DFT results

clean Ru(0001), reaction MoO2Cl* → MoO2* + Cl* (further dissociation; following MoO2Cl2 → MoO2Cl* + Cl*; the grafted Mo is bonded to three Ru of the surface), lateral cell area of 1.01 nm²; rev-vdW-DF2//r2SCAN+rVV10 (remark: not checked against measurements); energy change of the reaction 0.32 eV; energy of reaction to the product, lowest-energy site found 0.18 eV
the gas-phase reaction SeCl(SMe) → SeCl + SMe; a collision-limit estimate on CCSD(T)//PBE0-D3(BJ) (remark: not checked against measurements); log10(k∞,max/s⁻¹) at 200 °C -8.6; log10(k∞,max/s⁻¹) at 300 °C -4.1; log10(k∞,max/s⁻¹) at 400 °C -0.9
unsupported 6-cation-layer (010) slab cleaved from ferroelectric o-ZrO₂ (Pca21), unpassivated surfaces, 2×1 lateral cell, c as the polar axis; r2SCAN on r2SCAN+rVV10 geometries (remark: not checked against measurements); surface energy (mean of both faces) 1.70 J/m²; energy above the bulk monoclinic (P21/c) polymorph 524.7 meV per cation; E_rel of the parent crystal (reference: bulk monoclinic P21/c) 50.0 meV per cation; absolute vacuum-level difference between the two surfaces 0.00 eV
monoclinic HfO2 (space group P21/c), Be on Hf's site, net spin 0 μB at charge 0 and 1 μB at charge -1, in a metastable form at charge 0; HSE (remark: it has rearranged away from the named sites; the same atoms are lower as another defect; one charge is never the lowest (negative U); the host also self-traps holes; such barriers missed their lab check, and real ones can be far lower); height of the crossing point above the initial-state minimum in the configuration coordinate diagram, hole capture at q = -1 0.41 eV